Simulation summary

With r²SCAN, we obtain for orthorhombic Mg-Pt-In compound Mg₂Pt₄In₃ in Cmce an interband ε2 (3 eV) of 9.2 and an interband ε2 (5 eV) of 5.9.
Calculations on tetragonal rhodium zinc germanide Rh₄Zn₃Ge in P4/mmm with r²SCAN yield an interband ε2 (0.5 eV) of 16, an interband ε2 (0.75 eV) of 15, an interband ε2 (1 eV) of 17, an interband ε2 (1.25 eV) of 16, an interband ε2 (1.5 eV) of 17 and an interband ε2 (2 eV) of 17.
Calculations on Sr2Pt2Zn in Immm with r²SCAN yield an interband ε2 (0.5 eV) of 18, an interband ε2 (0.75 eV) of 21, an interband ε2 (1 eV) of 22, an interband ε2 (1.25 eV) of 16, an interband ε2 (1.5 eV) of 13 and an interband ε2 (2 eV) of 8.6.
With r²SCAN, we obtain for tetragonal Mg-Hf-Pd compound Mg₄HfPd₅ in P4/mmm an interband ε2 (3 eV) of 6.5 and an interband ε2 (5 eV) of 5.7.
With r²SCAN, we obtain for monoclinic Ca-Rh-Zn compound Ca₄RhZn in C2/c an interband ε2 (3 eV) of 4.6 and an interband ε2 (5 eV) of 3.3.
With r²SCAN, we obtain for tetragonal Pd₆SbTe₂ in I4mm an interband ε2 (3 eV) of 7.4 and an interband ε2 (5 eV) of 6.1.
Calculations on orthorhombic neptunium rhodium iridium boride NpRhIr₂B₂ in Cmmm with r²SCAN yield an interband ε2 (0.5 eV) of 44, an interband ε2 (0.75 eV) of 36, an interband ε2 (1 eV) of 30, an interband ε2 (1.25 eV) of 28, an interband ε2 (1.5 eV) of 25 and an interband ε2 (2 eV) of 24.
Calculations on trigonal Ti₄Sn₂CN in P3̄m1 with r²SCAN yield an interband ε2 (0.5 eV) of 56, an interband ε2 (0.75 eV) of 40, an interband ε2 (1 eV) of 23, an interband ε2 (1.25 eV) of 19, an interband ε2 (1.5 eV) of 19 and an interband ε2 (2 eV) of 19.
Calculations on orthorhombic gold scandium telluride AuScTe₂ in Amm2 with r2SCAN+rVV10 yield an interband ε2 (0.5 eV) of 5.5, an interband ε2 (0.75 eV) of 2.5, an interband ε2 (1 eV) of 3.6, an interband ε2 (1.25 eV) of 7.1, an interband ε2 (1.5 eV) of 14 and an interband ε2 (2 eV) of 14.
Calculations on monoclinic Ca-Pd-Bi compound Ca₂Pd₆Bi in C2/m with r²SCAN yield an interband ε2 (0.5 eV) of 70, an interband ε2 (0.75 eV) of 42, an interband ε2 (1 eV) of 35, an interband ε2 (1.25 eV) of 28, an interband ε2 (1.5 eV) of 22 and an interband ε2 (2 eV) of 14.
With r²SCAN, we obtain for orthorhombic Ir-Cu-Zn compound IrCu₄Zn in Cmmm an interband ε2 (0.5 eV) of 51, an interband ε2 (0.75 eV) of 36, an interband ε2 (1 eV) of 32, an interband ε2 (1.25 eV) of 30, an interband ε2 (1.5 eV) of 26 and an interband ε2 (2 eV) of 25.
Calculations on trigonal Y-Au-Ga compound Y₂AuGa₃ in P3m1 with r²SCAN yield an interband ε2 (3 eV) of 15 and an interband ε2 (5 eV) of 8.7.
Calculations on tetragonal La-Y-Cu compound LaY₃Cu₂ in P4/mmm with r²SCAN yield an interband ε2 (3 eV) of 6.4 and an interband ε2 (5 eV) of 6.4.
With r²SCAN, we obtain for cubic Sr-Pd compound Sr₄Pd in Pm3̄m an interband ε2 (0.5 eV) of 44, an interband ε2 (0.75 eV) of 33, an interband ε2 (1 eV) of 31, an interband ε2 (1.25 eV) of 22, an interband ε2 (1.5 eV) of 13 and an interband ε2 (2 eV) of 4.4.
With r²SCAN, we obtain for V4Mo in R-3m an interband ε2 (0.5 eV) of 121, an interband ε2 (0.75 eV) of 54, an interband ε2 (1 eV) of 28, an interband ε2 (1.25 eV) of 25, an interband ε2 (1.5 eV) of 26 and an interband ε2 (2 eV) of 25.
Calculations on SrPtCuAs2 in P4/nmm with r²SCAN yield an interband ε2 (3 eV) of 8.3 and an interband ε2 (5 eV) of 7.3.